First-principles data

formula  case  method  remark  result
S impurity at the (11-23) symmetric tilt boundary with [1-100] tilt axis in hexagonal close-packed Ru  one segregated atom for every 0.83 nm² of boundary  r2SCAN  only its sign was checked against measurements; the host has moments that may be an artifact  Rice-Wang change in work of separation per solute atom, solute left in its as-cleaved position (negative if embrittling) -2.55 eV; Δ(2γ_int), solute left at its as-cleaved site -0.49 J/m^2
H at the coincidence interface of Rh(111) with Ti-terminated TiN(111)  one solute atom per 1.00 nm², matched at 16:13 surface cells, rotated by 13.9°, TiN strained by -0.4% and -0.4%  PBEsol  the same calculation in r2SCAN missed its lab check; an idealized interface, with no sites tried inside the TiN; the conductor would break within itself first  Rice-Wang ΔW_sep per solute, solute retained on the cleaved Rh surface (< 0 embrittling) -0.50 eV
S substituting for W at the coincidence interface of tetragonal WSi2(110) with Ti-terminated TiN(111)  1 solute per 0.71 nm², 4:9 surface unit cell match, twist angle 0.2°, TiN strain 1.2% and 0.4%  r2SCAN  this method missed its lab check; an idealized interface, with no sites tried inside the TiN; the conductor would break within itself first  effect of solute on work of separation, per solute atom, Rice-Wang (positive = cohesion-enhancing, negative = embrittling), WSi2-side fracture surface carrying the solute -3.22 eV; ΔW_sep (solute on the WSi2 fracture surface) -0.73 J/m^2
hydrogen at the Σ3 (112)[1-10] symmetric tilt grain boundary in fcc rhodium  one segregated atom for every 0.71 nm² of boundary  RPBE  only its sign in r2SCAN was checked against measurements  Rice-Wang change in work of separation per solute atom, solute left in its as-cleaved position (negative if embrittling) -0.46 eV
Cl substituting for Ti at the metastable form of the coincidence interface of C54 TiSi2(001) with N-terminated TiN(111)  one solute in every 1.38 nm², 7:19 surface cells coincident, 4.2° twist, TiN lattice strained by -3.1% and -3.6%, axes ordered from a (shortest) to c (longest)  RPBE  the same calculation in r2SCAN missed its lab check; an idealized interface, with no sites tried inside the TiN; the clean interface may be only metastable; the fracture surfaces are metastable; the host has moments that may be an artifact; the conductor would break within itself first  effect of solute on work of separation, per solute atom, Rice-Wang (positive = cohesion-enhancing, negative = embrittling), TiSi2-side fracture surface carrying the solute -5.28 eV
In at the coincidence interface of Cu(111) with Si-terminated 3C-SiC(111)  one solute atom per 0.72 nm², matched at 13:9 surface cells, rotated by 13.9°, SiC strained by -1.4% and -1.4%  PBEsol  the same calculation in r2SCAN missed its lab check; an idealized interface, with no sites tried inside the SiC; the conductor would break within itself first  Rice-Wang ΔW_sep per solute, solute retained on the cleaved Cu surface (< 0 embrittling) -1.14 eV
Al-site W at the [1-10] symmetric tilt Σ3 (112) grain boundary in CsCl-type IrAl  one segregated atom for every 0.88 nm² of boundary  PBEsol  not checked against measurements  Rice-Wang change in work of separation per solute atom, solute left in its as-cleaved position (negative if embrittling) 0.37 eV
interstitial O at the Σ5 (310)[001] symmetric tilt grain boundary in L12 Al3Sc  one segregated atom for every 1.06 nm² of boundary  r2SCAN  not checked against measurements  Rice-Wang change in work of separation per solute atom, solute left in its as-cleaved position (negative if embrittling) -0.58 eV; Δ(2γ_int), solute left at its as-cleaved site -0.09 J/m^2; interstitial free-surface segregation energy relative to bulk Al3Sc, solute left where the cleavage places it (negative when bound) -1.50 eV
H interstitial at the Σ5 (310)[001] symmetric tilt grain boundary in CsCl-type RhAl  one segregated atom for every 0.84 nm² of boundary  PBEsol  not checked against measurements  change in ideal work of separation per segregant atom, Rice-Wang thermodynamic model, segregant at its most favourable site on either fracture surface (negative if embrittling) -0.65 eV
Ni-site Cu at the (101) twin boundary in NiSi (MnP structure type)  one segregated atom for every 1.01 nm² of boundary  RPBE  not checked against measurements; the fracture surfaces are metastable  change in ideal work of separation per segregant atom, Rice-Wang thermodynamic model, segregant at its most favourable site on either fracture surface (negative if embrittling) -0.46 eV
B at the coincidence interface of Rh(111) with β-Si3N4(0001)  one solute atom per 1.56 nm², matched at 25:3 surface cells, rotated by 30°, Si3N4 strained by 2% and 2%  PBEsol  the same calculation in r2SCAN missed its lab check; an idealized interface, with no sites tried inside the Si3N4; includes a transfer of charge that parted faces wouldn't have  effect of solute on work of separation, per solute atom, Rice-Wang (positive = cohesion-enhancing, negative = embrittling), Si3N4-side fracture surface carrying the solute 1.07 eV
S at the coincidence interface between Ir(111) and bilayer graphene  one solute atom per 0.83 nm², matched at 13:16 surface cells, rotated by 13.9°, graphene strained by -0.5% and -0.5%  RPBE+D4  the same calculation in r2SCAN missed its lab check; an idealized interface, with no sites tried inside the graphene  Rice-Wang ΔW_sep per solute, solute retained on the cleaved Ir surface (< 0 embrittling) -1.41 eV